crystal; space group; case; method; remark; result
an extra Zn atom in amorphous Zr2Al2O7; -; mean over cells' lowest sites; PBEsol on r2SCAN geometries; "not checked against measurements; a learned potential made the glass; charge or spin leaves the guest in some cells"; trap level Et − Ev (2+/0) 2.81 eV
the reaction CH2CO* → CH2* + CO* on Al/Ru-terminated RuAl(110); -; -; optB88-vdW//rev-vdW-DF2; "the same calculation in rev-vdW-DF2 missed its lab check; the saddle is mainly another motion than the bond's breaking"; "ETS − EIS, with the adsorbed reactant as initial state 0.65 eV; transition-state energy referenced to the vapour-phase reactant -1.42 eV"
BP; F-43m, No. 216; P_B at the B core of the 30° Shockley partial dislocation, Burgers vector 1/6⟨112⟩, line along ⟨110⟩, glide plane (111), core structure: glide set, with its core atoms paired along the line, one defect per 12.8 Å of line; HSE06 on r2SCAN geometries; not checked against measurements; "equilibrium charge state q at the dislocation core for EF = E_VBM + Eg/2 2 e; lowest-formation-energy charge state in the bulk crystal, EF at midgap 2 e; ε(+2/+1) − E_VBM in the bulk 1.25 eV; ε(+1/0) − E_VBM in the bulk 1.65 eV"
clean amorphous InGaZnO4 after addition of HBr at 3.4 nm⁻²; -; recoil ejection of Br from the surface, outermost Br coordinated to 1 In of the surface, kicked straight out along the normal, lateral cell area 1.16 nm², 0 K; HSE06 on r2SCAN geometries; "not checked against measurements; a learned potential made the glass"; ΔE for removal of neutral Br to infinity (all atoms frozen) 3.72 eV